DFT results

zinc-blende GaAs [F-43m], As on Ga's site next to Be on Ga's site, charge 0, spin 1/2, about Cs symmetry, nucleus: As with 3 Ga at 2.48 to 2.49 Å and 1 As at 2.52 Å, 4.13 Å from the atom with the most spin, mean of 2 alike by DD-PBE0 on HSE06 geometries (remark: the isotropic part lacks core polarization) => isotropic ⁷⁵As hyperfine coupling a 93.9 MHz, axial ⁷⁵As hyperfine coupling b (A∥ = a + 2b) 42.0 MHz